DFT results

Crystal	Space group	Functional	Result
Na2RbSbF6	No. 146	r²SCAN shifted to the HSE06 gap	n(E ⊥ c) at 589 nm 1.56; refractive index nc at 589 nm 1.51
K3CeU2Se6	C2/m	r²SCAN+rVV10	computed bandgap energy 0.29 eV
C11H9ClCuN9	No. 11	r²SCAN+rVV10	Bader volume averaged over Cu sites 11.0 Å³; Bader volume averaged over C sites 8.5 Å³; Bader volume averaged over N sites 13.1 Å³; Bader volume averaged over H sites 6.3 Å³; Bader volume averaged over Cl sites 28.6 Å³
Mn4Sr3BaO12	No. 187	r²SCAN+U	average volume per atom 12.0 Å^3/atom
Al5PdZr	No. 123	DFT-r2SCAN	minimum Pd–Al interatomic distance 2.53 angstrom; nearest-neighbour Al–Al distance 2.80 angstrom; minimum Zr–Al interatomic distance 2.88 angstrom
Cd2ClF3	Cmcm	DFT-r2SCAN	computed bandgap energy 3.32 eV
Ni2ZrMg	No. 123	DFT-r2SCAN	number of electrons in occupied 4d states per Zr atom 3.3; DOS-weighted average of E − EF over occupied Zr 4d states -2.73 eV; number of electrons in occupied 3d states per Ni atom 8.9; DOS-weighted average of E − EF over occupied Ni 3d states -2.06 eV
Al2MnI4Br4	No. 12	DFT-HSE06	computed direct gap Eg^dir 4.01 eV; bandgap calculated with spin–orbit coupling (SOC) 3.82 eV
Ir5Y2P2	No. 123	DFT-r2SCAN	principal EFG component Vzz at the P site 5.04 ×10²¹ V/m²; electric field gradient asymmetry η at the phosphorus nucleus 0.00
TiMnLi2O4	No. 119	r²SCAN+U	average electron effective mass 0.95 m_0
C18H14ClN3	No. 2	r²SCAN+rVV10 shifted to the HSE06 gap	refractive index in the long-wavelength limit 1.86; electronic part of the relative permittivity (εel) 3.47; real part of the complex refractive index at 589 nm 1.96; long-wavelength refractive-index anisotropy 0.460; refractive-index anisotropy at 589 nm 0.611; Vd 9.6
Zr6C5	No. 151	DFT-r2SCAN	average partial charge on zirconium by Bader partitioning 1.76 e; average partial charge on carbon by Bader partitioning -2.11 e
La4PSe3	No. 65	r²SCAN+rVV10	reflectivity for light of wavelength 450 nm 21 %; reflectivity for light of wavelength 550 nm 13 %; reflectivity for light of wavelength 633 nm 9 %; reflectivity for light of wavelength 650 nm 12 %
MnZnTe2	No. 115	r²SCAN+rVV10	Bader volume averaged over Zn sites 16.9 Å³; Bader volume averaged over Mn sites 17.0 Å³; Bader volume averaged over Te sites 41.9 Å³
Al2SbP	No. 115	r²SCAN+rVV10	energy separation ΔE to the next valence band 0.00 eV
Rh2CaAs2	No. 139	DFT-r2SCAN	principal EFG component Vzz at the Ca site -0.77 ×10²¹ V/m²; electric field gradient asymmetry η at the calcium nucleus 0.00; magnitude of the Ca quadrupole coupling constant 0.761 MHz; highest Ca NQR frequency 0.163 MHz; principal EFG component Vzz at the Rh site -1.00 ×10²¹ V/m²; electric field gradient asymmetry η at the rhodium nucleus 0.00